Formula	System	Functional	Remark	Intensity-weighted ⟨ν̃_harm⟩ [cm^-1]
amorphous SiO2 with 4.1 OH/nm²	band of the Si-O stretch of OH bonded to Si (mixed with the motion of the slab's own bonds; the lower in wavenumber of 2 such; 4 modes per cell) at the reacting site before the step O-H* + SiMe3(NMe2) → O-SiMe2(NMe2)* + CH4, 1.5 nm² cell	GGA-PBEsol	such values missed their lab check in r2SCAN+rVV10; one small patch, and a learned potential made the glass	944